1. wurtzite GaN in P63mc, Zn on Ga's site next to Zn on Ga's site, charge 0, spin 1, about Cs symmetry, nucleus: Zn with 4 N at 1.99 to 2.06 Å, part of the defect, 2.06 Å from the atom with the most spin, mean of 2 alike: PBEsol on HSE06 geometries (remark: probably depends on the cell's size) quadrupole coupling eQVzz/h of ⁶⁷Zn 17.0 MHz, net spin on the atom (in its Voronoi cell) 0.055 electrons